A C atom (bonded to H, N and 2 C; one of 2 alike) of intact adsorbed SiH3(NiPr2) on fluorinated monoclinic HfO2(-111), with 18.3 F per nm² (coverage 0.76 per nm²) was studied in r2SCAN ΔSCF on r2SCAN+rVV10 geometries (remark: not checked against measurements; the surface is metastable, as it has a lower form; a bond of the surface opens), where its core-level C 1s binding-energy shift (relative to C bonded to H, N and 2 C in gaseous SiH3(NiPr2)) equals 0.01 eV, its initial-state part of the C 1s shift (relative to C bonded to H, N and 2 C in gaseous SiH3(NiPr2)) equals 0.83 eV and its final-state (screening) part of the C 1s shift (relative to C bonded to H, N and 2 C in gaseous SiH3(NiPr2)) equals -0.82 eV.
Within PBEsol ΔSCF on r2SCAN+rVV10 geometries, a C atom (in a molecule with no bond to the surface; bonded to 3 H and O; C-O 1.39 Å; one of 3 alike) of intact adsorbed Hf(OMe)4 on (101)-oriented α-cristobalite SiO2 with surface concentrations of 2.4 × 10¹⁴ OSi(CH3)3/cm² and 2.4 × 10¹⁴ OH/cm² (surface concentration Γ = 0.61 nm⁻²) (remark: not checked against measurements; one of several forms of this termination) is found to have a shift in carbon 1s binding energy from that of C bonded to 3 H and O in vapor-phase hafnium tetramethoxide of -0.49 eV.